Formula & Space group & System & Method & Remark & Result \\
\hline
Ir2 Ti3 W1 & - & (110)-cut slab, ~9 Å slab cut parallel to {110} of the cubic parent structure, with Rh occupying the outermost Ir sites & HSE03 & - & WF 4.5 eV \\
Br1 Cl4 Na5 & C2/m, monoclinic & (1 1 0)-oriented surface, 7.6 Å thick layer & HISS & - & VBM depth below vacuum 7.8 eV \\
Cr1 S3 Sc1 & R$\bar{3}$, rhombohedral & Lu dopant on a Sc site, 1 out of 6 & v2-sregTM & - & net spin magnetic moment per cell 17.98 Bohr magnetons; maximum local spin moment 2.868 Bohr magnetons \\
Mo2 V5 & - & (100)-cut slab, around 9 Å thick, {332} surface in the parent cubic setting & HSE06 & - & density of states within about 0.2 eV of the Fermi energy 0.643 states/eV per atom \\
1T-PdS$_{2}$ & - & - & r²SCAN+D3(BJ) & - & density of states within about 0.4 eV of the Fermi energy 0.302 states/eV per atom \\
Cu2 Mn1 S4 Si1 & I$\bar{4}$2m, tetragonal & (1 0 0)-oriented surface, 5.3 Å thick layer & HSE06 & - & maximum local spin moment 4.207 Bohr magnetons \\
Ni1 Pt1 V6 & Pm$\bar{3}$, cubic & neutral Ni-on-vanadium antisite defect, 32-atom supercell & HSE06 & - & density of states within about 0.4 eV of the Fermi energy 0.788 states/eV per atom \\
Gd1 Mn3 O12 V4 & Im$\bar{3}$, cubic & neutral Gd-on-Mn antisite defect, 40-atom supercell, referenced to the pure elements & r2SCAN & doubtful: it includes the strain energy of another functional's geometry & E$_{form}$ -2.6 eV \\
F4 Mg1 Pd1 & Cmmm, orthorhombic & - & HSE06 & doubtful & computed energy band gap 1.0 eV \\
Ge3 O18 Pb2 Si5 & Pm, monoclinic & - & PBEsol & - & average volume per atom 13 Å3/atom \\
Ca2 O8 Sn1 Ti2 & C2/m, monoclinic & (1 1 0)-oriented surface, 15.8 Å thick layer & r2SCAN & - & computed energy band gap 3.4 eV \\
In2Ga2S3Se3 & C2 & neutral Se vacancy (site 1 of 2), 30-atom cell & r2SCAN & - & mean radial displacement of the defect's first coordination shell (positive outward) 0.191 Å; maximum atomic displacement in the host lattice 0.324 Å \\
Re2 S1 Se2 Te1 & P$\bar{1}$, triclinic & - & HISS & - & computed direct band gap 1.812 eV; m$_{h}$* (harmonic average over directions) 0.742 mₑ \\
Al5 Ga1 & P$\bar{3}$m1, trigonal & Pb dopant on a Ga site, 1 out of 4 & MS2 & - & density of states within about 0.4 eV of the Fermi energy 0.417 states/eV per atom \\
Pt3 Ti4 & R$\bar{3}$, rhombohedral & Mo dopant on a Ti site (site 2 of 3), 1 out of 16 & PBEsol & - & density of states within about 0.4 eV of the Fermi energy 0.930 states/eV per atom \\
Bi2 Cl2 Mg1 Mn1 S4 & C2/m, monoclinic & neutral interstitial H, 30-atom supercell, referenced to the pure elements & PBEsol & not the ground state & E$_{form}$ 1.1 eV \\
Sb2 Sn2 Te5 & Cm, monoclinic & neutral vacant Sb site (site 2 of 2), 36-atom supercell, referenced to the pure elements & PBEsol & doubtful & E$_{form}$ 1.0 eV \\
C7 Hf3 Nb3 Ti1 & Cm, monoclinic & neutral vacant Hf site (site 3 of 3), 42-atom supercell & r²SCAN+SOC & - & density of states within about 0.4 eV of the Fermi energy 0.255 states/eV per atom \\
Nb1 Rh1 Ta1 Ti1 & F$\bar{4}$3m, cubic & - & MACE-MPA-0 (machine-learned potential) & - & ΔE$_{f}$ -0.4 eV per atom \\
Cd5 S1 Te4 & Cm, monoclinic & As dopant on a Te site (site 4 of 4), 1 out of 12 & PBEsol+D3(BJ) & - & computed width of the largest electronic gap close to E$_{F}$ 0.662 eV; computed energy gap between occupied and unoccupied states 0.000 eV \\
Ge1 Mo3 Nb3 Sn1 & R3, rhombohedral & In dopant on a Sn site, 1 out of 4 & r2SCAN & - & density of states within about 0.4 eV of the Fermi energy 0.470 states/eV per atom \\
HfGeO4 & I41/a & Cu substituting for Hf, 1 in 8 & HSE06 & doubtful: it includes the strain energy of another functional's geometry & substitutional energy 14.4 eV \\
Pb10Mg2Te5Se6S & I4mm & - & HSE06 & - & average volume per atom 30 Å3/atom \\
cobaltite (CoAsS) & - & (0 1 0)-oriented surface, 11.0 Å thick layer & MACE-MPA-0 (machine-learned potential) & - & surface energy per unit area 1.2 J/m² \\
Co1 La1 P2 Pd1 & - & (110)-cut slab, approximately 8 Å in thickness, {100}-oriented in the parent tetragonal frame, nickel in place of the outermost cobalt & PBEsol & - & average distance from each atom to its closest neighbor 2.434 Å; thickness d from the bottommost to the topmost atom 6.362 Å; minimum distance d$_{min}$ from a substitution site to any atom in the rest of the slab 2.244 Å \\
Ge1 O4 Ti1 & C2/m, monoclinic & (1 0 0)-oriented surface, 14.0 Å thick layer & HSE06 & - & computed direct band gap 3.913 eV \\
Al2 Ga3 P5 & Imm2, orthorhombic & - & TPSS & - & computed direct band gap 1.772 eV \\
In3 Te4 & R$\bar{3}$m, rhombohedral & Au dopant on an In site (site 2 of 2), 1 out of 12 & HISS & doubtful & density of states within about 0.4 eV of the Fermi energy 0.233 states/eV per atom \\
Nb1 Pd6 Zn1 & P4/mmm, tetragonal & - & MS1 & - & density of states within about 0.4 eV of the Fermi energy 0.500 states/eV per atom \\
Al1 Ba2 In7 & C222, orthorhombic & Hg dopant on an In site (site 1 of 5), 1 out of 21 & BLYP & doubtful: it includes the strain energy of another functional's geometry & substitutional energy -0.6 eV \\
anti-ReO3 Cu$_{3}$N & - & Ge dopant on a N site, 1 out of 8 & r2SCAN & - & unit-cell parameter a 3.788 Å; average distance from the impurity site to the 6 nearest atoms 2.485 Å; volumetric strain based on volume per atom -0.125 % \\
beta-Nb$_{2}$C & - & Cr dopant on a Nb site, 1 out of 18 & LDA & - & density of states within about 0.4 eV of the Fermi energy 0.502 states/eV per atom \\